Computed values

GaPSiTe (space group P3m1); PBEsol on HSE06 bands + SOC; p-type carrier mobility at room temperature (orientational average): 296.7 cm²/(V s); μh,ab (300 K): 144.5 cm²/(V s); hole mobility parallel to c at room temperature: 601.1 cm²/(V s)
RbTlO (space group R3m, #160); WC; calculated energy gap: 1.16 eV